DFT results

Crystal	Symmetry	System	Functional	Remark	Result
barium tetragermanate-type BaSi4O9	P321	nitrogen atom occupying an oxygen lattice site, site 6g at 0.11 0.79 0.33	r2SCAN with HSE06 band edges	further charges may be stable	unpaired-spin count for q = +2 1; unpaired-spin count for q = 0 1; unpaired-spin count for q = -1 0.00
ordered GaSb0.75As0.25	I-42m	antimony-on-gallium antisite	r2SCAN+rVV10 with HSE06 band edges	-	unpaired-spin count for q = +2 0.00; unpaired-spin count for q = +1 1; unpaired-spin count for q = 0 0.00
BaSc2Te4	Pnma	interstitial Sc	r2SCAN+rVV10 with HSE06 band edges	further charges may be stable	unpaired-spin count for q = +3 0.00; unpaired-spin count for q = +2 1; unpaired-spin count for q = +1 2
stannite ZnCu2SiTe4	I-42m	zinc-on-silicon antisite	r2SCAN+rVV10 with HSE06 band edges	further charges may be stable	unpaired-spin count for q = 0 0.00; unpaired-spin count for q = -1 1; unpaired-spin count for q = -2 0.00
Al2S3	I41/amd	magnesium atom occupying an aluminum lattice site, site 8e at 0 0.25 0.2	r2SCAN with HSE06 band edges	further charges may be stable	unpaired-spin count for q = 0 1; unpaired-spin count for q = -1 0.00
trigonal Y2O2S	-	oxygen vacancy	r2SCAN with HSE06 band edges	-	unpaired-spin count for q = +2 0.00; unpaired-spin count for q = +1 1; unpaired-spin count for q = 0 0.00; unpaired-spin count for q = -1 1
AgIn2PSe2	I-4m2	Se vacancy	r2SCAN+rVV10 with HSE06 band edges	-	unpaired-spin count for q = 0 0.00; unpaired-spin count for q = -1 1
Ba2MgGe2O7	P-421m	N on O's site, site 2c at 0 0.5 0.84	r2SCAN with HSE06 band edges	-	unpaired-spin count for q = +1 2; unpaired-spin count for q = 0 1; unpaired-spin count for q = -1 0.00
BeLiN	P21/c	aluminum atom occupying a beryllium lattice site	r2SCAN with HSE06 band edges	-	unpaired-spin count for q = +1 0.00; unpaired-spin count for q = 0 1; unpaired-spin count for q = -1 0.00
ScBiTe3	R3m	tellurium interstitial	r2SCAN+rVV10 with HSE06 band edges	further charges may be stable	unpaired-spin count for q = +2 0.00; unpaired-spin count for q = +1 1; unpaired-spin count for q = 0 0.00; unpaired-spin count for q = -2 0.00
BiB2O4F	P32	B vacancy, site 3a at 0.02 0.4 0.45	r2SCAN with HSE06 band edges	further charges may be stable	unpaired-spin count for q = +3 0.00; unpaired-spin count for q = +2 1; unpaired-spin count for q = +1 2; unpaired-spin count for q = -1 0.00; unpaired-spin count for q = -2 1; unpaired-spin count for q = -3 0.00
MgCN2	R-3m	magnesium vacancy	r2SCAN with HSE06 band edges	further charges may be stable	unpaired-spin count for q = -1 1; unpaired-spin count for q = -2 0.00